clean (111) facet of Cu, reaction Ru(tmm)(CO)3 → Ru(tmm)(CO)2* + CO* (Ru(tmm)(CO)3 = tricarbonyl(trimethylenemethane)ruthenium) at a full inhibitor layer of pivalic acid (bound by tBuCOOH → C5H9O2* + ½ H2; 3.4 per nm²), less one molecule per cell,, 1.48 nm² supercell, gas pressure 10 Pa / transition-state theory on rev-vdW-DF2//r2SCAN+rVV10 (remark: not checked against measurements; an unconfirmed saddle; the inhibitors move aside, over an unknown barrier; with estimated vibrations) / Arrhenius activation energy Ea with the adsorbed state as initial state, T = 250 °C: 0.47 eV / log10 of the first-order rate constant for reaction of the adsorbed species, in s⁻¹, at 250 °C: 8.5 / log10 of the reverse rate constant in s⁻¹ at 250 °C: 6.6 / lg(rf / s⁻¹) per site, reverse reaction excluded, T = 250 °C: -1.4